(110) cubic TaTcIrAl surface [F-43m], 6.5 Å film
functional: PBEsol
work function: 4.7 eV

(100) monoclinic Sc₂Mn₂Ga₂C surface [C2/m], 8.7 Å film
functional: PBEsol
remark: doubtful
work function: 4.0 eV

(100) orthorhombic Pt₂GeSi surface [Pmc2₁], 9.1 Å film
functional: HISS
work function: 5.0 eV

(11-20) hexagonal PtPd₅ surface [P-6m2], 4.1 Å film
functional: PBEsol
work function: 4.9 eV

(010) orthorhombic Pt₆Ge₃Si surface [Amm2], 7.0 Å film
functional: PBEsol
work function: 4.9 eV

V6Mo [C2/m], (100) surface, 17.8 Å film
functional: v2-sregTM
work function: 4.1 eV

(110) tetragonal VNiGa₂ surface [P4/mmm], 3.8 Å film
functional: PBEsol
work function: 4.5 eV

(010) orthorhombic V₅Si surface [Cmmm], 12.2 Å film
functional: optB88-vdW
work function: 4.7 eV

MgY2Sc, (110) film, about 7 Å thick, with Cd for the outermost Mg
functional: PBEsol
work function: 3.1 eV

(101) tetragonal Nb₈Ru surface [I4/mmm], 6.1 Å film
functional: r2SCAN
work function: 3.6 eV

Y7Pt2Se2 [Imm2], (010) surface, 22.6 Å film
functional: HSE12
work function: 3.7 eV

YZrN2 [P4/mmm], (110) surface, 4.7 Å film
functional: r2SCAN
remark: doubtful
work function: 2.4 eV

(10-10) rhombohedral BaPdAg₂Ga₄ surface [R-3m], 6.3 Å film
functional: r2SCAN+D3(BJ)-ATM
work function: 3.7 eV

(001) orthorhombic LaRhIn₂ surface [Cmcm], 7.9 Å film
functional: r2SCAN
work function: 3.9 eV

Mn2AuC [R-3m], (11-20) surface, 8.6 Å film
functional: HSE03
remark: doubtful
work function: 4.2 eV

MgIrRhAl [F-43m], (110) surface, 4.3 Å film
functional: optB88-vdW
work function: 4.7 eV

(001) triclinic La₃Ag₃In surface [P-1], 14.6 Å film
functional: r2SCAN+SOC
work function: 3.0 eV

(10-10) hexagonal LuPtSn surface [P-62m], 6.4 Å film
functional: HISS
work function: 3.5 eV

(100) tetragonal CaCo₂Si₂ surface [I4/mmm], 5.8 Å film
functional: r2SCAN
work function: 4.1 eV

(110) tetragonal W₂MoGe₃Si₃ surface [I4mm], 6.9 Å film
functional: HSE06
work function: 4.4 eV

(100) tetragonal Zr₂AuGe₂ surface [P4/mbm], 3.4 Å film
functional: LDA
work function: 4.8 eV

Ti3MnPd4 [P4/mmm], (110) surface, 4.4 Å film
functional: PBEsol
remark: doubtful
work function: 4.3 eV

(10-11) rhombohedral Fe₄Ni surface [R-3m], 4.2 Å film
functional: r2SCAN
work function: 4.4 eV

(100) tetragonal HfCo₄Ge₆ surface [I-42m], 9.2 Å film
functional: r2SCAN
work function: 4.5 eV